Relaxed structures from a DFT study of Al on Si's site next to a vacancy of Si in Si (Fd-3m)

They can include metastable forms and reference structures, such as a clean host or a free molecule. Learned potentials proposed many of the starting structures, and made any amorphous part.

A periodic cell (AlSi254, charge +1), relaxed in r2SCAN:
255
Lattice="-10.8885 10.8885 10.8885 10.8885 -10.8885 10.8885 10.8885 10.8885 -10.8885" pbc="T T T"
Si 9.529 9.531 -9.522
Si 10.889 8.169 -8.163
Si 8.184 10.907 -8.162
Si 9.526 6.809 -6.803
Si 6.815 9.538 -6.804
Si 5.444 5.446 -5.445
Si 10.886 5.45 -5.441
Si 8.168 8.173 -5.441
Si 13.6 8.169 -5.434
Si 5.449 10.891 -5.441
Si 5.446 16.322 -5.434
Si 9.527 4.086 -4.083
Si 14.97 4.088 -4.082
Si 6.803 6.81 -4.083
Si 12.23 6.81 -4.064
Si 4.087 9.526 -4.083
Si 9.523 9.535 -4.073
Si 6.812 12.245 -4.073
Si 4.087 14.953 -4.064
Si 5.439 2.723 -2.722
Si 10.885 2.726 -2.719
Si 16.327 2.723 -2.723
Si 13.607 5.45 -2.72
Si 8.163 5.45 -2.719
Si 5.441 8.164 -2.716
Si 10.858 8.17 -2.692
Si 2.727 10.885 -2.719
Si 8.156 10.878 -2.699
Si 5.448 13.581 -2.692
Si 2.727 16.33 -2.72
Si 4.086 1.36 -1.361
Si 14.975 1.361 -1.36
Si 1.361 4.084 -1.362
Si 6.814 4.082 -1.365
Si 12.249 4.086 -1.361
Si 4.078 6.8 -1.361
Si 12.239 9.535 -1.357
Si 9.525 12.248 -1.359
Si 1.364 14.972 -1.361
Si 6.812 14.962 -1.357
Si 9.482 6.806 -1.316
Si 6.789 9.511 -1.329
Si 4.083 12.204 -1.316
Si -0.001 0 0.003
Si 16.334 0.002 0.005
Si 2.713 2.717 -0.003
Si 8.164 2.72 0.001
Si 13.608 2.725 0.002
Si 5.436 5.436 0.004
Si 10.885 5.45 0.003
Si 2.714 8.158 0.004
Si -0.002 10.887 0.002
Si 10.865 10.878 0.011
Si 2.728 13.607 0.003
Si 8.156 13.588 0.01
Si 0.002 16.33 0.002
Si 8.075 8.138 0.092
Si 5.417 10.797 0.092
Si 4.082 -1.361 1.362
Si 14.971 -1.362 1.361
Si 1.363 1.365 1.366
Si 6.806 1.356 1.359
Si 12.25 1.36 1.359
Si 17.696 1.363 1.366
Si -1.358 4.086 1.366
Si 4.088 4.085 1.354
Si 9.531 4.082 1.351
Si 14.974 4.083 1.363
Si 1.362 6.811 1.353
Si 12.25 6.81 1.363
Si 9.496 9.511 1.377
Si 6.789 12.219 1.377
Si 1.359 12.254 1.352
Si 4.087 14.972 1.363
Si 1.361 17.697 1.363
Si 6.676 6.784 1.491
Si 4.062 9.4 1.49
Si 16.336 -2.718 2.725
Si 2.723 0 2.726
Si 8.167 -0.004 2.721
Si 13.611 0.001 2.725
Si 5.449 2.724 2.717
Si 10.888 2.723 2.727
Si 16.335 2.723 2.726
Si 0.046 2.769 2.724
Si -2.722 5.446 2.726
Si 8.163 5.436 2.73
Si 13.611 5.446 2.722
Si 2.85 5.573 2.699
Si 0 8.172 2.717
Si 10.882 8.164 2.725
Si 8.075 10.797 2.75
Si 2.714 10.885 2.731
Si 0 13.611 2.727
Si 5.441 13.605 2.725
Si -2.722 16.334 2.725
Si 2.723 16.334 2.722
Al 4.756 7.479 3.408
Si 4.079 -4.08 4.087
Si 1.358 -1.357 4.089
Si 6.804 -1.361 4.084
Si 12.249 -1.363 4.08
Si -1.331 1.391 4.086
Si 4.086 1.368 4.08
Si 9.527 1.36 4.08
Si 14.975 1.36 4.085
Si -4.08 4.081 4.089
Si 6.812 4.086 4.078
Si 12.254 4.083 4.085
Si 1.452 4.175 4.055
Si -1.355 6.809 4.08
Si 9.527 6.801 4.088
Si 6.676 9.4 4.104
Si -4.084 9.527 4.084
Si 1.362 9.535 4.078
Si -1.363 12.25 4.08
Si 9.482 12.205 4.083
Si 4.078 12.251 4.088
Si 1.359 14.977 4.085
Si 5.466 5.574 5.315
Si 2.85 8.189 5.316
Si 5.444 -5.443 5.443
Si 8.166 -2.725 5.443
Si 13.611 -2.722 5.444
Si 5.44 0 5.443
Si 10.891 -0.001 5.447
Si 13.615 2.72 5.447
Si 2.738 2.755 5.428
Si 10.893 5.442 5.447
Si 0.032 5.46 5.428
Si -2.722 8.163 5.443
Si 10.885 10.886 5.439
Si -2.725 13.614 5.447
Si 2.719 13.616 5.447
Si 8.163 13.608 5.438
Si 0.004 0.011 5.451
Si -2.712 2.726 5.451
Si 8.168 2.717 5.452
Si 8.162 8.159 5.452
Si -0.006 10.892 5.453
Si 5.435 10.886 5.452
Si 4.112 4.176 6.713
Si 1.452 6.834 6.713
Si 6.803 -4.08 6.805
Si 12.248 -4.085 6.801
Si 4.077 -1.357 6.808
Si 9.526 -1.358 6.805
Si 1.372 1.384 6.794
Si 6.8 1.365 6.803
Si 12.252 1.362 6.805
Si -1.339 4.094 6.795
Si 9.528 4.084 6.805
Si -4.08 6.8 6.808
Si 6.813 6.811 6.803
Si 12.254 6.804 6.806
Si -6.803 9.526 6.805
Si -1.358 9.523 6.802
Si 4.087 9.535 6.803
Si 9.531 9.537 6.807
Si -4.081 12.249 6.805
Si 1.361 12.251 6.805
Si 6.815 12.254 6.807
Si 5.442 2.769 8.12
Si 2.738 5.46 8.134
Si 0.046 8.165 8.12
Si 8.164 -5.446 8.164
Si 13.607 -5.447 8.161
Si 5.44 -2.719 8.165
Si 10.889 -2.727 8.166
Si 2.715 0.011 8.162
Si 8.163 0 8.167
Si 0.002 2.724 8.164
Si 10.892 2.719 8.169
Si -2.712 5.438 8.162
Si 8.169 5.437 8.172
Si -5.442 8.163 8.165
Si 5.449 8.172 8.165
Si 10.888 8.162 8.165
Si -2.723 10.886 8.167
Si 2.713 10.891 8.172
Si 8.165 10.887 8.168
Si 9.53 -9.525 9.531
Si 6.807 -6.804 9.529
Si 4.081 -4.079 9.528
Si 9.525 -4.079 9.527
Si 6.8 -1.358 9.526
Si 12.248 -1.351 9.523
Si 4.08 1.392 9.497
Si 9.523 1.364 9.525
Si 1.372 4.094 9.504
Si 6.8 4.086 9.524
Si -6.802 6.803 9.528
Si -1.331 6.803 9.497
Si 4.086 6.809 9.52
Si 9.527 6.809 9.529
Si -9.527 9.53 9.529
Si -4.081 9.523 9.526
Si 1.363 9.522 9.524
Si 6.806 9.529 9.533
Si -1.359 12.246 9.525
Si 8.166 -8.167 10.892
Si 10.882 -5.452 10.886
Si 5.441 -5.443 10.888
Si 2.718 -2.716 10.886
Si 8.161 -2.72 10.887
Si 5.439 0.019 10.87
Si 2.715 2.726 10.877
Si 8.163 2.722 10.888
Si -5.439 5.441 10.886
Si 0.004 5.438 10.877
Si 5.44 5.446 10.888
Si -8.166 8.164 10.888
Si -2.704 8.162 10.87
Si 2.723 8.163 10.888
Si 8.167 8.168 10.893
Si -5.443 10.884 10.887
Si -0.001 10.886 10.889
Si 4.081 -1.351 12.239
Si 9.521 -1.359 12.248
Si 1.35 1.357 12.242
Si 6.8 1.363 12.247
Si -1.365 4.073 12.242
Si 4.077 4.081 12.246
Si 9.525 4.084 12.247
Si -4.073 6.804 12.239
Si 1.358 6.8 12.246
Si 6.804 6.805 12.249
Si -1.36 9.523 12.247
Si 6.805 -4.083 12.251
Si 5.441 -2.718 13.607
Si 2.718 0.003 13.605
Si 8.161 0.002 13.609
Si -0.03 2.692 13.607
Si 5.44 2.724 13.608
Si -2.72 5.441 13.605
Si 2.711 5.434 13.609
Si -5.441 8.164 13.607
Si 0.001 8.163 13.608
Si 4.086 -4.087 14.975
Si 1.361 -1.363 14.968
Si 4.081 1.36 14.968
Si -4.085 4.084 14.968
Si 1.342 4.065 14.967
Si 6.803 4.084 14.969
Si -1.362 6.804 14.968
Si 4.079 6.802 14.969
Si 2.722 -2.722 16.332
Si 5.441 0.001 16.332
Si 2.718 2.72 16.328
Si -0.003 5.441 16.328
Si 1.361 1.362 17.691
Si -1.361 4.083 17.691
Si 4.081 4.083 17.689
Si 2.719 -0.002 19.052
Si -0.003 2.72 19.051

A periodic cell (AlSi254, charge +1), relaxed in HSE06:
255
Lattice="-10.8781 10.8781 10.8781 10.8781 -10.8781 10.8781 10.8781 10.8781 -10.8781" pbc="T T T"
Si 10.876 10.876 -10.875
Si 9.514 9.515 -9.515
Si 8.158 10.879 -8.157
Si 6.8 9.52 -6.795
Si 12.23 9.511 -6.796
Si 6.799 14.954 -6.8
Si 10.878 5.44 -5.434
Si 16.315 5.438 -5.439
Si 8.159 8.159 -5.434
Si 13.595 8.158 -5.437
Si 5.442 10.88 -5.436
Si 10.877 10.876 -5.437
Si 8.157 13.596 -5.439
Si 9.517 4.082 -4.077
Si 14.955 4.088 -4.071
Si 6.801 6.798 -4.077
Si 12.237 6.805 -4.07
Si 4.083 9.52 -4.078
Si 9.523 9.518 -4.07
Si 6.807 12.237 -4.071
Si 4.078 14.954 -4.079
Si 5.436 2.717 -2.716
Si 10.878 2.725 -2.719
Si 16.315 2.72 -2.721
Si 8.162 5.443 -2.716
Si 13.599 5.453 -2.706
Si 5.444 8.159 -2.719
Si 10.887 8.169 -2.703
Si 2.721 10.879 -2.72
Si 8.172 10.88 -2.706
Si 5.438 13.596 -2.721
Si 2.717 16.304 -2.709
Si 4.077 1.358 -1.357
Si 14.955 1.362 -1.359
Si 1.367 4.072 -1.363
Si 6.801 4.082 -1.361
Si 12.237 4.089 -1.355
Si 4.086 6.783 -1.376
Si 9.524 6.805 -1.354
Si 1.363 9.515 -1.364
Si 6.808 9.518 -1.355
Si 4.081 12.236 -1.359
Si 1.356 14.948 -1.349
Si 5.437 0.003 0.005
Si 16.312 0.003 0.003
Si 2.722 2.718 0.005
Si 8.159 2.725 0
Si 13.595 2.723 -0.001
Si 0.004 5.436 -0.003
Si 5.444 5.44 0
Si 10.887 5.456 0.009
Si 2.721 8.147 -0.012
Si 8.174 8.169 0.009
Si 0.003 10.876 -0.002
Si 5.441 10.876 -0.001
Si 2.721 13.593 0.003
Si -0.004 16.314 0.004
Si 2.716 19.036 0.003
Si 4.075 -1.358 1.362
Si 9.514 -1.355 1.356
Si 14.953 -1.357 1.361
Si 1.361 1.356 1.362
Si 6.8 1.364 1.361
Si 12.23 1.363 1.352
Si 17.681 1.359 1.356
Si -1.349 4.07 1.356
Si 4.083 4.081 1.361
Si 9.523 4.089 1.359
Si 14.957 4.08 1.359
Si 1.363 6.795 1.356
Si 6.808 6.805 1.359
Si 12.25 6.822 1.372
Si 4.082 9.511 1.352
Si 9.541 9.531 1.372
Si 1.362 12.234 1.361
Si 6.799 12.238 1.359
Si -1.364 14.95 1.367
Si 4.077 14.962 1.356
Si 1.356 17.673 1.364
Si 5.433 -2.715 2.722
Si 10.876 -2.715 2.717
Si 16.315 -2.714 2.722
Si 2.715 -0.004 2.722
Si 8.158 0.002 2.72
Si 13.593 0.004 2.715
Si 0.003 2.715 2.722
Si 5.442 2.724 2.721
Si 10.877 2.723 2.717
Si 16.318 2.72 2.716
Si -2.709 5.426 2.718
Si 2.721 5.439 2.72
Si 13.598 5.441 2.72
Si 8.172 5.454 2.721
Si 0.003 8.158 2.717
Si 5.441 8.158 2.717
Si 10.922 8.203 2.741
Si -2.707 10.873 2.714
Si 2.722 10.875 2.715
Si 8.16 10.879 2.72
Si 0.004 13.596 2.722
Si 5.439 13.599 2.716
Si 2.719 16.317 2.721
Si -0.012 19.026 2.721
Si 4.077 -4.078 4.081
Si 14.955 -4.075 4.077
Si 6.803 -1.363 4.078
Si 12.239 -1.357 4.075
Si -1.36 1.358 4.081
Si 4.079 1.36 4.079
Si 9.519 1.362 4.077
Si 14.957 1.36 4.079
Si 1.356 4.084 4.078
Si 6.807 4.088 4.077
Si 12.237 4.08 4.079
Si -1.37 6.808 4.071
Si 4.081 6.8 4.077
Si 9.54 6.821 4.08
Si 1.362 9.52 4.075
Si 6.799 9.518 4.079
Si -1.357 12.236 4.077
Si 4.079 12.238 4.079
Si 1.36 14.959 4.083
Si 6.795 14.959 4.078
Si -1.377 17.661 4.087
Si 16.314 -5.435 5.436
Si 8.166 -2.727 5.439
Si 13.6 -2.714 5.437
Si 5.44 -0.003 5.439
Si 10.881 0.003 5.434
Si 2.716 2.721 5.439
Si 8.157 2.72 5.437
Si 13.594 2.72 5.44
Si -0.008 5.447 5.439
Si 5.439 5.439 5.437
Si 10.875 5.437 5.44
Si 16.313 5.436 5.435
Si -2.733 8.173 5.445
Si 2.721 8.163 5.434
Si 8.156 8.156 5.44
Si 0.004 10.881 5.437
Si 5.439 10.875 5.44
Si -2.716 13.595 5.436
Si 2.721 13.602 5.443
Si 8.155 13.594 5.435
Si 13.58 8.129 5.457
Si 10.848 10.862 5.457
Si 6.8 -4.083 6.795
Si 12.245 -4.082 6.791
Si 4.078 -1.36 6.799
Si 9.529 -1.363 6.789
Si 1.359 1.36 6.799
Si 6.799 1.359 6.795
Si 12.234 1.359 6.803
Si -1.365 4.081 6.795
Si 4.078 4.081 6.795
Si 9.514 4.076 6.8
Si -4.088 6.801 6.791
Si 1.356 6.81 6.789
Si 6.795 6.795 6.8
Si 12.23 6.776 6.819
Si -1.364 9.526 6.791
Si 4.077 9.515 6.803
Si 9.494 9.511 6.819
Si 1.36 12.242 6.8
Si 6.795 12.237 6.799
Si -4.12 12.252 6.758
Si 13.593 -5.461 8.136
Si 8.169 -0.001 8.145
Si 2.717 5.45 8.145
Si -5.433 8.173 8.145
Si -2.743 10.874 8.136
Si 8.161 -5.442 8.156
Si 5.44 -2.722 8.156
Si 10.882 -2.722 8.155
Si 2.72 0.001 8.16
Si -0.004 2.721 8.156
Si 5.434 2.716 8.155
Si 10.87 2.72 8.166
Si -2.723 5.442 8.155
Si 8.155 5.437 8.161
Si -0.004 8.163 8.155
Si 5.439 8.151 8.166
Si 10.871 8.153 8.162
Si -8.164 10.874 8.171
Si 2.719 10.88 8.158
Si 8.145 10.877 8.169
Si 6.8 -6.802 9.514
Si 4.08 -4.057 9.54
Si 9.525 -4.085 9.512
Si 6.819 -1.367 9.495
Si 1.372 -1.347 9.541
Si -1.339 1.361 9.54
Si 4.079 1.36 9.519
Si 9.508 1.352 9.527
Si -4.083 4.081 9.514
Si 1.352 4.1 9.495
Si 6.79 4.072 9.52
Si -6.808 6.808 9.508
Si -1.367 6.806 9.512
Si 4.07 6.789 9.527
Si 9.512 6.793 9.525
Si -4.087 9.526 9.515
Si 1.356 9.523 9.514
Si 6.789 9.516 9.529
Si 12.228 9.51 9.525
Si -1.377 12.246 9.502
Si 5.457 -0.017 10.848
Si 2.702 2.738 10.848
Si 8.166 -8.158 10.87
Si 5.44 -5.441 10.875
Si 2.741 -2.675 10.922
Si 8.162 -2.726 10.872
Si 0.044 0.022 10.922
Si -2.722 2.721 10.875
Si 8.145 2.726 10.892
Si -5.439 5.447 10.87
Si -0.007 5.444 10.871
Si 5.445 5.426 10.892
Si -2.723 8.163 10.875
Si 2.716 8.163 10.877
Si 8.155 8.156 10.882
Si -0.012 10.88 10.866
Si 6.819 -4.102 12.23
Si 9.525 -1.368 12.229
Si 6.777 1.323 12.245
Si -1.384 4.1 12.23
Si 4.041 4.059 12.245
Si -4.09 6.81 12.235
Si 1.35 6.806 12.229
Si 6.791 6.796 12.245
Si 4.147 -1.321 12.276
Si 1.397 1.428 12.276
Si 5.457 -2.749 13.58
Si -0.03 2.738 13.58
Si 5.398 2.68 13.598
Si -2.734 5.45 13.596
Si 8.135 5.417 13.593
Si 2.714 5.452 13.593
Al 2.911 0.192 13.789
Si 6.777 -1.352 14.92
Si 1.367 4.059 14.92
Si -1.351 6.789 14.949
Si 4.079 -4.078 14.957
Si 1.397 -1.321 15.025
Si -1.36 1.36 14.957
Si 6.758 4.039 14.97
Si 5.399 0.001 16.277
Si 2.72 2.68 16.277
Si 0.014 5.426 16.324
Si 4.092 4.039 17.636
Si 4.042 -1.352 17.656
Si 1.367 1.323 17.656
Si -1.358 4.072 17.669
Si 0.014 2.726 19.023
Si -1.351 1.352 20.386

A periodic cell (AlSi254, net moment 1 μB), relaxed in HSE06:
255
Lattice="-10.8781 10.8781 10.8781 10.8781 -10.8781 10.8781 10.8781 10.8781 -10.8781" pbc="T T T"
Si 10.878 10.875 -10.873
Si 9.515 9.516 -9.514
Si 8.158 10.878 -8.155
Si 14.954 6.799 -6.795
Si 6.8 9.517 -6.793
Si 12.228 9.509 -6.796
Si 6.798 14.956 -6.797
Si 10.865 5.435 -5.432
Si 16.316 5.438 -5.437
Si 8.158 8.154 -5.432
Si 13.592 8.156 -5.434
Si 5.448 10.88 -5.429
Si 10.877 10.875 -5.434
Si 8.157 13.597 -5.437
Si 14.953 4.096 -4.063
Si 6.793 6.785 -4.085
Si 12.229 6.802 -4.068
Si 4.084 9.518 -4.075
Si 9.524 9.515 -4.066
Si 6.815 12.235 -4.061
Si 4.08 14.955 -4.076
Si 10.865 2.727 -2.724
Si 16.315 2.722 -2.72
Si 8.159 5.44 -2.718
Si 13.597 5.466 -2.692
Si 5.448 8.154 -2.72
Si 10.891 8.172 -2.695
Si 2.721 10.878 -2.717
Si 8.188 10.882 -2.69
Si 5.44 13.596 -2.717
Si 2.718 16.306 -2.708
Si 14.954 1.363 -1.36
Si 1.368 4.073 -1.363
Si 6.794 4.073 -1.373
Si 12.229 4.091 -1.356
Si 4.086 6.776 -1.383
Si 9.522 6.804 -1.355
Si 1.36 9.516 -1.359
Si 6.814 9.515 -1.352
Si 4.082 12.236 -1.356
Si 4.076 17.672 -1.355
Si 1.354 20.388 -1.352
Si 1.356 14.95 -1.349
Si 5.438 0.002 0.002
Si 16.313 0.003 0.002
Si 2.725 2.717 0.004
Si 8.158 2.727 -0.004
Si 13.592 2.725 -0.003
Si 0.004 5.438 -0.002
Si 5.448 5.439 -0.004
Si 10.891 5.464 0.014
Si 2.721 8.144 -0.014
Si 8.188 8.175 0.016
Si -0.004 10.877 0.003
Si 5.445 10.875 0.001
Si 2.719 13.592 0.006
Si -0.006 16.314 0.006
Si 2.717 19.033 0.007
Si 4.077 -1.358 1.362
Si 9.516 -1.356 1.357
Si 14.955 -1.358 1.362
Si 1.361 1.359 1.363
Si 6.8 1.366 1.359
Si 12.227 1.362 1.35
Si 17.68 1.359 1.358
Si -1.354 4.075 1.359
Si 4.084 4.084 1.36
Si 9.524 4.092 1.357
Si 14.954 4.082 1.36
Si 1.36 6.799 1.358
Si 6.814 6.807 1.357
Si 12.254 6.835 1.379
Si 4.082 9.511 1.352
Si 9.564 9.537 1.379
Si 1.356 12.236 1.364
Si 6.805 12.235 1.363
Si 4.078 14.955 1.364
Si 1.355 17.673 1.365
Si 5.435 -2.718 2.723
Si 10.879 -2.715 2.717
Si 16.316 -2.718 2.722
Si 2.716 -0.003 2.724
Si 8.158 0.003 2.719
Si 13.594 0.004 2.716
Si 0.002 2.717 2.723
Si 5.448 2.729 2.722
Si 10.877 2.725 2.716
Si 16.317 2.722 2.716
Si -2.716 5.434 2.721
Si 2.72 5.441 2.72
Si 13.602 5.448 2.724
Si 8.188 5.468 2.724
Si -0.005 8.162 2.718
Si 5.445 8.159 2.717
Si 2.72 10.876 2.717
Si 8.172 10.881 2.723
Si -0.007 13.595 2.725
Si 5.441 13.596 2.721
Si 2.716 16.315 2.724
Si -0.018 19.02 2.725
Si 10.968 8.244 2.76
Si 6.803 -1.363 4.079
Si 12.24 -1.358 4.078
Si -1.36 1.358 4.083
Si 4.082 1.362 4.079
Si 9.519 1.363 4.077
Si 14.961 1.36 4.082
Si 1.358 4.083 4.08
Si 6.815 4.097 4.077
Si 12.239 4.083 4.078
Si -1.37 6.807 4.078
Si 4.081 6.803 4.077
Si 9.566 6.844 4.078
Si 1.356 9.523 4.077
Si 6.805 9.521 4.077
Si -1.375 12.235 4.077
Si 4.078 12.241 4.083
Si 1.353 14.958 4.085
Si -1.39 17.65 4.081
Si 8.166 -2.726 5.441
Si 13.603 -2.717 5.437
Si 5.44 -0.003 5.441
Si 10.88 0.003 5.437
Si 2.718 2.72 5.441
Si 8.158 2.721 5.438
Si 13.597 2.721 5.439
Si -0.006 5.445 5.44
Si 5.44 5.441 5.437
Si 10.877 5.439 5.44
Si 16.314 5.439 5.439
Si -2.736 8.172 5.443
Si 2.719 8.165 5.434
Si 8.162 8.159 5.438
Si -0.007 10.883 5.437
Si 5.441 10.879 5.437
Si 10.872 10.854 5.447
Si -2.762 13.582 5.422
Si 2.717 13.606 5.448
Si 13.58 8.143 5.463
Si -4.173 12.208 6.715
Si 6.799 -4.082 6.799
Si 12.247 -4.084 6.793
Si 4.076 -1.36 6.802
Si 9.525 -1.361 6.795
Si 1.361 1.358 6.802
Si 6.798 1.361 6.797
Si 12.237 1.36 6.802
Si -1.362 4.079 6.799
Si 4.08 4.082 6.796
Si 9.516 4.079 6.798
Si -4.083 6.798 6.799
Si 1.356 6.809 6.792
Si 6.799 6.8 6.797
Si 12.232 6.779 6.815
Si -1.37 9.525 6.795
Si 4.077 9.523 6.797
Si 9.507 9.513 6.811
Si 1.353 12.244 6.8
Si 6.798 12.24 6.799
Si -1.388 14.946 6.787
Si 13.598 -5.476 8.123
Si 2.718 5.45 8.148
Si -2.769 10.881 8.116
Si -5.444 13.58 8.143
Si 8.163 -5.441 8.157
Si 5.438 -2.719 8.161
Si 10.882 -2.723 8.157
Si 2.724 0.004 8.167
Si 8.163 0.001 8.153
Si -0.001 2.721 8.159
Si 5.436 2.72 8.158
Si 10.873 2.72 8.163
Si -2.721 5.439 8.159
Si 8.158 5.439 8.158
Si -5.435 8.153 8.167
Si -0.006 8.165 8.156
Si 5.44 8.163 8.155
Si 10.874 8.153 8.163
Si -8.157 10.86 8.167
Si 2.716 10.883 8.156
Si 8.153 10.878 8.164
Si 6.799 -6.799 9.516
Si 9.522 -4.082 9.516
Si 6.807 -1.362 9.507
Si 4.079 1.368 9.526
Si 9.51 1.358 9.525
Si -4.078 4.077 9.519
Si 1.354 4.095 9.5
Si 6.796 4.08 9.517
Si -1.364 6.804 9.516
Si 4.076 6.804 9.513
Si 9.514 6.796 9.524
Si -4.084 9.521 9.517
Si 1.355 9.524 9.515
Si 6.794 9.519 9.525
Si -6.803 12.233 9.516
Si -1.391 12.24 9.491
Si 4.077 -4.036 9.561
Si 1.376 -1.341 9.554
Si -1.312 1.358 9.564
Si 8.165 -8.157 10.873
Si 5.438 -5.436 10.879
Si 8.157 -2.721 10.877
Si 5.452 -0.002 10.87
Si -2.715 2.718 10.879
Si 2.704 2.743 10.863
Si 8.145 2.724 10.889
Si -5.438 5.436 10.882
Si -0.004 5.443 10.873
Si 5.444 5.448 10.872
Si -2.722 8.163 10.878
Si 2.717 8.164 10.874
Si 8.156 8.158 10.882
Si -0.018 10.883 10.861
Si 2.75 -2.638 10.96
Si 0.09 0.04 10.964
Si 6.806 -4.09 12.236
Si 9.509 -1.358 12.24
Si 6.767 1.358 12.245
Si -1.37 4.09 12.234
Si 4.07 4.082 12.214
Si 9.509 4.076 12.244
Si -4.084 6.804 12.239
Si 1.355 6.805 12.231
Si 6.794 6.797 12.241
Si 4.126 -1.254 12.341
Si 1.494 1.397 12.351
Si 5.45 -2.726 13.596
Si 8.137 0.002 13.598
Si 5.275 2.612 13.596
Si -0.005 2.726 13.576
Si -2.725 5.444 13.598
Si 2.722 5.445 13.58
Si 8.11 5.397 13.6
Al 3.182 0.444 14.045
Si 6.707 3.996 14.925
Si 1.371 4.059 14.919
Si 4.078 -4.071 14.966
Si 6.764 -1.349 14.954
Si 1.492 -1.247 14.995
Si -1.343 1.361 14.96
Si -4.079 4.079 14.96
Si -1.349 6.79 14.952
Si 4.076 6.796 14.953
Si 5.27 0.002 16.211
Si 2.714 2.635 16.238
Si -2.716 2.714 16.313
Si 0.018 5.426 16.321
Si 5.434 5.421 16.299
Si 4.082 4.013 17.611
Si 4.067 -1.383 17.68
Si 1.367 1.319 17.66
Si -1.353 4.072 17.671
Si 0.016 2.722 19.026
Si -1.35 1.354 20.389
